Task: estimate the DFT (LDA) result for WReTe4 (space group R3m).
Answer: mean atomic volume 24.6 Å3/atom

Q: What does rVV10 give for SrBi2O4 (space group R-3m)?
A: The unit-cell parameter a is 4.027 Å, the lattice parameter c is 29.55 Å, the crystallographic density Dx is 6.834 g/cm³, the mean nearest-neighbour distance is 2.209 Å, the minimum first-shell distance around Sr is 2.580 Å and the distance from strontium to the furthest atom in its first coordination sphere is 2.580 Å.
Experimentally, SrBi2O4 (C2/m) has a density of 7.392 g/cm³ (from XRD lattice parameters).

Task: estimate the DFT-PBEsol result for BaSr3SbBr5 (space group Imm2) (-1.6% biaxial strain in the (010) plane).
Answer: mean atomic volume 35.4 Å3/atom

Task: estimate the DFT-PBEsol result for CdInAsS (space group R3m) (remark: without LO-TO splitting).
Answer: highest optical phonon frequency at Γ 271 cm⁻¹